HSE06 on r2SCAN geometries gives a Zn atom (bonded to 4 O; 3.72 Å from the defect) at an O vacancy (charge 0; the missing O was bonded to 1 In, 1 Ga and 1 Zn; nearest metals Ga at 1.7 Å, Zn at 1.8 Å, In at 2.4 Å, Zn at 3.2 Å and In at 3.4 Å) in InGaZnO<sub>4</sub> (amorphous) (remark: such values missed their lab check; a learned potential made the glass) a ⁶⁷Zn quadrupole coupling constant (C_Q) of 18.0 MHz.